Computed values

one Ar atom on free-standing monovacancy (V_C) graphene by r²SCAN+rVV10 => zero-point correction to the energy relative to the free gas (at the transition state for passing through) 0.035 eV
one He atom on free-standing monolayer 1T-HfS2 with one S vacancy in the upper face by r²SCAN+rVV10 => zero-point correction to the energy relative to the free gas (at the transition state for passing through) 0.086 eV
one Cl2 molecule on free-standing graphene with a six-atom hole (one ring) whose 6 rim atoms are replaced by O by r²SCAN+rVV10 => zero-point correction to the energy relative to the free gas (at the transition state for passing through) 0.030 eV
one CH4 molecule on free-standing monolayer h-BN with a six-atom hole (one ring) whose 6 rim atoms each carry one H by r²SCAN+rVV10 => zero-point correction to the energy relative to the free gas (at the transition state for passing through) 0.124 eV
system of one He atom and a single unsupported 1H-MoS$_2$ sheet without defects by r²SCAN+rVV10 => zero-point correction to the energy relative to the free gas (at the transition state for passing through) 0.095 eV
one Ne atom on free-standing monolayer 1H-WS2 with two S vacancies, one in each face and as close as they can be by r²SCAN+rVV10 (remark: bonds of the sheet break open; new bonds form within the sheet) => zero-point correction to the energy relative to the free gas (at the transition state for passing through) 0.030 eV
individual He atom on a suspended, defect-free hexagonal bilayer SiO$_2$ membrane by r²SCAN+rVV10 => zero-point correction to the energy relative to the free gas (at the transition state for passing through) 0.033 eV